Simulation summary

Task: estimate the r2SCAN+U result for 8H hexagonal perovskite Ba2CrTaO6.
Answer: rms thermal displacement of Ba atoms parallel to c at 298 K 0.077 Å, root-mean-square displacement of barium perpendicular to the c axis at 298 K 0.073 Å, rms thermal displacement of Cr atoms parallel to c at 298 K 0.054 Å, root-mean-square displacement of chromium perpendicular to the c axis at 298 K 0.057 Å, rms thermal displacement of Ta atoms parallel to c at 298 K 0.050 Å and root-mean-square displacement of tantalum perpendicular to the c axis at 298 K 0.051 Å

Task: estimate the r2SCAN+U+rVV10 result for WCl4 (space group P-1).
Answer: square root of the a-axis mean-square displacement of W at 298 K 0.122 Å, root mean square displacement (RMSD) of W along the crystallographic b axis at 298 K 0.121 Å, rms thermal displacement of W atoms parallel to c at 298 K 0.122 Å, square root of the a-axis mean-square displacement of Cl at 298 K 0.148 Å, root mean square displacement (RMSD) of Cl along the crystallographic b axis at 298 K 0.150 Å and rms thermal displacement of Cl atoms parallel to c at 298 K 0.147 Å

Task: estimate the r2SCAN+U result for Mg6ZnVO8 (space group P4/mmm).
Answer: rms thermal displacement of O atoms parallel to c at 298 K 0.065 Å and root-mean-square displacement of oxygen perpendicular to the c axis at 298 K 0.065 Å

Task: estimate the DFT (r2SCAN) result for FeU2S5 (space group C2/c).
Answer: square root of the a-axis mean-square displacement of S at 298 K 0.085 Å, root mean square displacement (RMSD) of S along the crystallographic b axis at 298 K 0.092 Å and rms thermal displacement of S atoms parallel to c at 298 K 0.088 Å

Q: What does DFT (r2SCAN) give for CaMg2F6 (space group C2/m)?
A: The square root of the a-axis mean-square displacement of F at 298 K is 0.113 Å, the root mean square displacement (RMSD) of F along the crystallographic b axis at 298 K is 0.117 Å and the rms thermal displacement of F atoms parallel to c at 298 K is 0.118 Å.

Task: estimate the r2SCAN+rVV10 result for PuBr3-type DyCl3.
Answer: square root of the a-axis mean-square displacement of Dy at 298 K 0.080 Å, root mean square displacement (RMSD) of Dy along the crystallographic b axis at 298 K 0.127 Å, rms thermal displacement of Dy atoms parallel to c at 298 K 0.096 Å, square root of the a-axis mean-square displacement of Cl at 298 K 0.106 Å, root mean square displacement (RMSD) of Cl along the crystallographic b axis at 298 K 0.120 Å and rms thermal displacement of Cl atoms parallel to c at 298 K 0.107 Å

Task: estimate the r2SCAN+U result for SrNiPuO6 (space group C2/c).
Answer: square root of the a-axis mean-square displacement of Sr at 298 K 0.096 Å, root mean square displacement (RMSD) of Sr along the crystallographic b axis at 298 K 0.097 Å, rms thermal displacement of Sr atoms parallel to c at 298 K 0.077 Å, square root of the a-axis mean-square displacement of Ni at 298 K 0.075 Å, root mean square displacement (RMSD) of Ni along the crystallographic b axis at 298 K 0.067 Å and rms thermal displacement of Ni atoms parallel to c at 298 K 0.091 Å

Q: What does DFT (r2SCAN) give for CdO (space group P63/mmc)?
A: The rms thermal displacement of Cd atoms parallel to c at 298 K is 0.083 Å, the root-mean-square displacement of cadmium perpendicular to the c axis at 298 K is 0.101 Å, the rms thermal displacement of O atoms parallel to c at 298 K is 0.094 Å and the root-mean-square displacement of oxygen perpendicular to the c axis at 298 K is 0.103 Å.

Task: estimate the DFT (r2SCAN) result for YMgGaS4 (space group Imma).
Answer: square root of the a-axis mean-square displacement of Ga at 298 K 0.089 Å, root mean square displacement (RMSD) of Ga along the crystallographic b axis at 298 K 0.087 Å, rms thermal displacement of Ga atoms parallel to c at 298 K 0.089 Å, square root of the a-axis mean-square displacement of S at 298 K 0.095 Å, root mean square displacement (RMSD) of S along the crystallographic b axis at 298 K 0.090 Å and rms thermal displacement of S atoms parallel to c at 298 K 0.094 Å

Q: What does r2SCAN+rVV10 give for In2SiS3 (space group P-1)?
A: The square root of the a-axis mean-square displacement of S at 298 K is 0.146 Å, the root mean square displacement (RMSD) of S along the crystallographic b axis at 298 K is 0.153 Å and the rms thermal displacement of S atoms parallel to c at 298 K is 0.138 Å.

Task: estimate the r2SCAN+U result for Ba2FeO4 (space group P21/c).
Answer: square root of the a-axis mean-square displacement of Ba at 298 K 0.107 Å, root mean square displacement (RMSD) of Ba along the crystallographic b axis at 298 K 0.090 Å, rms thermal displacement of Ba atoms parallel to c at 298 K 0.096 Å, square root of the a-axis mean-square displacement of Fe at 298 K 0.082 Å, root mean square displacement (RMSD) of Fe along the crystallographic b axis at 298 K 0.078 Å and rms thermal displacement of Fe atoms parallel to c at 298 K 0.083 Å

Task: estimate the DFT (r2SCAN) result for Ba4Mg(CN2)4F2 (space group P21/c).
Answer: square root of the a-axis mean-square displacement of C at 298 K 0.094 Å, root mean square displacement (RMSD) of C along the crystallographic b axis at 298 K 0.097 Å, rms thermal displacement of C atoms parallel to c at 298 K 0.098 Å, square root of the a-axis mean-square displacement of N at 298 K 0.117 Å, root mean square displacement (RMSD) of N along the crystallographic b axis at 298 K 0.125 Å and rms thermal displacement of N atoms parallel to c at 298 K 0.124 Å

Q: What does r2SCAN+rVV10 give for Sr5N2Se2 (space group C2/m)?
A: The square root of the a-axis mean-square displacement of Sr at 298 K is 0.104 Å, the root mean square displacement (RMSD) of Sr along the crystallographic b axis at 298 K is 0.103 Å, the rms thermal displacement of Sr atoms parallel to c at 298 K is 0.115 Å, the square root of the a-axis mean-square displacement of N at 298 K is 0.113 Å, the root mean square displacement (RMSD) of N along the crystallographic b axis at 298 K is 0.099 Å and the rms thermal displacement of N atoms parallel to c at 298 K is 0.110 Å.

Q: What does DFT (r2SCAN) give for TaSn2 (space group Fddd)?
A: The square root of the a-axis mean-square displacement of Ta at 298 K is 0.063 Å, the root mean square displacement (RMSD) of Ta along the crystallographic b axis at 298 K is 0.060 Å, the rms thermal displacement of Ta atoms parallel to c at 298 K is 0.064 Å, the square root of the a-axis mean-square displacement of Sn at 298 K is 0.090 Å, the root mean square displacement (RMSD) of Sn along the crystallographic b axis at 298 K is 0.092 Å and the rms thermal displacement of Sn atoms parallel to c at 298 K is 0.099 Å.

Task: estimate the DFT (r2SCAN) result for CsPb (space group I41/acd).
Answer: rms thermal displacement of Cs atoms parallel to c at 298 K 0.204 Å, root-mean-square displacement of cesium perpendicular to the c axis at 298 K 0.200 Å, rms thermal displacement of Pb atoms parallel to c at 298 K 0.175 Å and root-mean-square displacement of lead perpendicular to the c axis at 298 K 0.176 Å

Q: What does DFT (r2SCAN) give for Mg2Rh (space group I4/mmm)?
A: The rms thermal displacement of Mg atoms parallel to c at 298 K is 0.101 Å, the root-mean-square displacement of magnesium perpendicular to the c axis at 298 K is 0.091 Å, the rms thermal displacement of Rh atoms parallel to c at 298 K is 0.113 Å and the root-mean-square displacement of rhodium perpendicular to the c axis at 298 K is 0.074 Å.

Task: estimate the r2SCAN+U result for CoIrF6 (space group R-3).
Answer: rms thermal displacement of Co atoms parallel to c at 298 K 0.090 Å, root-mean-square displacement of cobalt perpendicular to the c axis at 298 K 0.091 Å, rms thermal displacement of Ir atoms parallel to c at 298 K 0.077 Å, root-mean-square displacement of iridium perpendicular to the c axis at 298 K 0.083 Å, rms thermal displacement of F atoms parallel to c at 298 K 0.118 Å and root-mean-square displacement of fluorine perpendicular to the c axis at 298 K 0.113 Å

Q: What does DFT (r2SCAN) give for Cu6TaNbS8 (space group P-4m2)?
A: The rms thermal displacement of Cu atoms parallel to c at 298 K is 0.121 Å, the root-mean-square displacement of copper perpendicular to the c axis at 298 K is 0.121 Å, the rms thermal displacement of Ta atoms parallel to c at 298 K is 0.076 Å, the root-mean-square displacement of tantalum perpendicular to the c axis at 298 K is 0.077 Å, the rms thermal displacement of Nb atoms parallel to c at 298 K is 0.077 Å and the root-mean-square displacement of niobium perpendicular to the c axis at 298 K is 0.077 Å.

Task: estimate the DFT (r2SCAN) result for PdSnS (space group Pca21).
Answer: square root of the a-axis mean-square displacement of S at 298 K 0.077 Å, root mean square displacement (RMSD) of S along the crystallographic b axis at 298 K 0.078 Å and rms thermal displacement of S atoms parallel to c at 298 K 0.078 Å

Q: What does r2SCAN+rVV10 give for BaSrMgP2 (space group Cmc21)?
A: The square root of the a-axis mean-square displacement of Ba at 298 K is 0.101 Å, the root mean square displacement (RMSD) of Ba along the crystallographic b axis at 298 K is 0.100 Å, the rms thermal displacement of Ba atoms parallel to c at 298 K is 0.124 Å, the square root of the a-axis mean-square displacement of Sr at 298 K is 0.093 Å, the root mean square displacement (RMSD) of Sr along the crystallographic b axis at 298 K is 0.109 Å and the rms thermal displacement of Sr atoms parallel to c at 298 K is 0.089 Å.

Task: estimate the DFT (r2SCAN) result for Gd3SbO3 (space group C2/m).
Answer: square root of the a-axis mean-square displacement of Gd at 298 K 0.078 Å, root mean square displacement (RMSD) of Gd along the crystallographic b axis at 298 K 0.071 Å, rms thermal displacement of Gd atoms parallel to c at 298 K 0.082 Å, square root of the a-axis mean-square displacement of Sb at 298 K 0.083 Å, root mean square displacement (RMSD) of Sb along the crystallographic b axis at 298 K 0.082 Å and rms thermal displacement of Sb atoms parallel to c at 298 K 0.084 Å

Q: What does DFT (r2SCAN) give for Ca2GeO4 (space group P21/c)?
A: The square root of the a-axis mean-square displacement of O at 298 K is 0.099 Å, the root mean square displacement (RMSD) of O along the crystallographic b axis at 298 K is 0.098 Å and the rms thermal displacement of O atoms parallel to c at 298 K is 0.104 Å.

Task: estimate the DFT (r2SCAN) result for beta-BaZn2P2.
Answer: rms thermal displacement of Ba atoms parallel to c at 298 K 0.141 Å, root-mean-square displacement of barium perpendicular to the c axis at 298 K 0.115 Å, rms thermal displacement of Zn atoms parallel to c at 298 K 0.116 Å, root-mean-square displacement of zinc perpendicular to the c axis at 298 K 0.098 Å, rms thermal displacement of P atoms parallel to c at 298 K 0.097 Å and root-mean-square displacement of phosphorus perpendicular to the c axis at 298 K 0.092 Å

Task: estimate the DFT (r2SCAN) result for Ba3Al10GeO20 (space group C2/m).
Answer: square root of the a-axis mean-square displacement of Ge at 298 K 0.062 Å, root mean square displacement (RMSD) of Ge along the crystallographic b axis at 298 K 0.056 Å, rms thermal displacement of Ge atoms parallel to c at 298 K 0.050 Å, square root of the a-axis mean-square displacement of O at 298 K 0.083 Å, root mean square displacement (RMSD) of O along the crystallographic b axis at 298 K 0.078 Å and rms thermal displacement of O atoms parallel to c at 298 K 0.080 Å